formula, symmetry, system, theory, remark, result
amorphous indium gallium zinc oxide with an atomic ratio of In:Ga:Zn = 5:1:3, -, "In atom (bonded to 5 O; 3.58 Å from the defect) at an O vacancy holding two H (charge 0; as two H on metals; the missing O was bonded to 3 In and 1 Zn; nearest metals In at 1.9 Å, In at 2.5 Å, In at 2.5 Å, Zn at 2.6 Å and In at 3.6 Å)", r²SCAN, not checked against measurements; a learned potential made the glass; with the core hole its sign may differ, initial-state In 1s core-level binding energy shift relative to the In average in the defect-free film 0.27 eV; initial-state indium 1s core-electron binding energy minus that of the same atom without the defect -0.14 eV
bare W(110), -, "reaction [S]* + Si2Cl6 → Cl* + [S]Si(SiCl3)Cl2* at a full inhibitor layer of butanethiol (bound by BuSH → C4H9* + S* + ½ H2; 2.7 per nm²), 1.48 nm² cell", optB88-vdW//r2SCAN+rVV10, not checked against measurements; an unconfirmed saddle, transition-state energy relative to the separated reactants -0.01 eV; energy barrier with respect to the adsorbed state 0.85 eV
amorphous InGaZnO4 of low density (5.24 g/cm³), -, "O atom (bonded to 1 In, 1 Ga and 1 Zn; 2.00 Å from the defect) at interstitial H (charge +1; as a hydroxyl; nearest metals Ga at 2.3 Å, Zn at 2.5 Å, In at 2.6 Å, Ga at 2.8 Å and Zn at 3.4 Å)", r²SCAN, such values missed their lab check; a learned potential made the glass; includes a lasting rearrangement of the glass, C_Q(¹⁷O) 4.34 MHz; electric field gradient asymmetry parameter 0.49
gaseous SeHPh, -, name: hydrido(phenyl)selenium, ωB97X-D3(BJ), -, Hirshfeld atomic charge of Se -0.01 e; Hirshfeld charge on the terminal H atom bonded to the central Se 0.04 e; Hirshfeld charge on the phenyl ligand -0.03 e
α-cristobalite SiO₂(101) with 4.9 Q³ silanols/nm², -, "adsorbed product of the step Hf-O-H* + HfCl4 → Hf-O-HfCl3* + HCl (earlier: HfCl4 binds at O-H and loses Cl as HCl, then H2O replaces the grafted group's Cl with OH, releasing HCl (three times)), coverage 0.61 per nm²", r2SCAN on r2SCAN+rVV10 geometries, the product may have lower forms, change in vacuum level on adsorption (after minus before) -0.03 eV
HfO2, Pca21, interstitial Ti, HSE, a lower state may be missing; less sure for a partly filled d or f shell; the host's gap may be too narrow; this method missed its lab check, E(+/0) - E_VBM 4.65 eV; E_CBM - E(+/0) 1.42 eV; E(0/2-) - E_VBM 5.55 eV; E_CBM - E(0/2-) 0.53 eV
c-[CH(O)CH₂CH₂CHCHCH]* + O* → c-[CCHCH(O)CH₂CH₂CH]* + OH* on Ru(0001), -, -, rev-vdW-DF2, this method missed its lab check, energy barrier measured from the isolated adsorbed reactants 1.66 eV
bare (111) face of copper, -, "RuO4 adsorbed on a full inhibitor layer of hexafluoroacetylacetone (enol) (bound by Hhfac → C5HO2F6* + ½ H2; 2.7 per nm²), 1.48 nm² cell, gas at 10 Pa", transition-state theory on optB88-vdW//r2SCAN+rVV10, "not checked against measurements; the inhibitors move aside, over an unknown barrier; with estimated vibrations", "log10 θ_eq of the intact molecule at 250 °C, neglecting reactions 0.0"
clean (100) facet of the cubic polymorph of TaN (distorted structure), -, "surface N atom (bonded to 5 Ta, and to Al of the adsorbate; 0.5 Å below the adsorbate-free surface's top heavy atom) beside intact adsorbed AlMe3, coverage 0.65 per nm²", RPBE ΔSCF on r2SCAN+rVV10 geometries, "its lab check passed, but had no case like this; the thin slab distorts; the surface is metastable, as it has a lower form; the slab is probably too thin, so it may be 0.4 eV off", "N 1s core-level binding energy (CLBE, Fermi-level reference, aligned to one measured peak) 397.75 eV; N 1s binding energy shift relative to the substrate peak -0.70 eV"
"CH₃CH(CH₃)O/Ti₅Si₃(0001), Si/Ti-terminated surface", -, 1.44 nm² cell, r2SCAN+rVV10//rev-vdW-DF2, "not checked against measurements; run without spin, with rev-vdW-DF2's change with spin added", "Ē_f per adsorbate (θ = 2.1 nm⁻², zero of energy: CH₄(g), H₂O(g), H₂(g)) -0.52 eV"
2H-WS₂ (P63/mmc) with a substitutional Ta_W density of 3.7×10²⁰ cm⁻³ (2% of the W sublattice), -, "bulk layered crystal, periodic array of neutral dopants, at the undoped r2SCAN+rVV10 lattice, no spin-orbit coupling", r2SCAN on r2SCAN+rVV10 geometries, not checked against measurements, free holes per dopant 1
pristine InP(110), -, "reaction Al(CH3)3(g) → Al(CH3)2* + CH3* (dissociative adsorption; Al(CH3)2 goes to the P atom and CH3 to the In atom) at two bonded surface atoms (bare In and bare P), 1.47 nm² cell", r2SCAN+rVV10, this method missed its lab check on barriers, ΔE‡ relative to the adsorbed reactants 0.47 eV; transition-state energy relative to the separated reactants -0.99 eV; reverse barrier 0.32 eV
gaseous Ti(NH2)2(NMe2)⁻, -, "singlet, anion of: diamido(dimethylamido)titanium", ωB97X-D3(BJ), a ground state's spin is unsure; the ion is at best metastable, minimum center–ligand bond length r(Ti–N) 1.984 Å; max. central atom-ligand distance d(Ti-N) 1.997 Å; smallest ∠(N–Ti–N) 117 °; maximum N-Ti-N angle 125 °
"Si(110), with one H on each top Si atom", -, "reaction Si-H* + PH3 → Si-PH2* + H2, 1.25 nm² cell, gas at 10 Pa", transition-state theory on r2SCAN+rVV10, this method missed its lab check on sticking probabilities; with estimated vibrations, "base-10 logarithm of the per-site net rate in s⁻¹ at 150 °C, assuming no competing reactions -21.7; base-10 logarithm of the per-site net rate in s⁻¹ at 250 °C, assuming no competing reactions -17.2; base-10 logarithm of the per-site net rate in s⁻¹ at 350 °C, assuming no competing reactions -14.1; base-10 logarithm of the per-site net rate in s⁻¹ at 450 °C, assuming no competing reactions -11.9"
amorphous In-Ga oxide (In:Ga = 1:5), -, "In atom (bonded to 5 O; 3.95 Å from the defect) at an O vacancy holding one H (charge -1; as H on metal; the missing O was bonded to 3 Ga; nearest metals Ga at 2.1 Å, Ga at 2.2 Å, Ga at 2.3 Å, Ga at 3.1 Å and Ga at 3.7 Å)", HSE06 on r2SCAN geometries, "such values missed their lab check, which had only other elements; a learned potential made the glass; metals trap two of the electrons, and in HSE06 such forms are almost never as stable as charge +1; includes a lasting rearrangement of the glass", ¹¹⁵In C_Q -207 MHz
bare (0001) face of cobalt, -, "reaction HfCl4 → HfCl3* + Cl* at a full inhibitor layer of butanethiol (bound by BuSH → C4H9S* + ½ H2; 6.1 per nm²), 1.47 nm² cell, gas at 10 Pa", transition-state theory on r2SCAN+rVV10, "not checked against measurements; an inhibitor lifts off the surface, over an unknown barrier; from a constrained structure, not a true saddle; includes a rearrangement of the surface; the final products' energy is unknown; with estimated vibrations", "base-10 logarithm of the per-site net rate in s⁻¹ at 150 °C, assuming no competing reactions -24.3; base-10 logarithm of the per-site net rate in s⁻¹ at 250 °C, assuming no competing reactions -19.8; base-10 logarithm of the per-site net rate in s⁻¹ at 350 °C, assuming no competing reactions -16.7"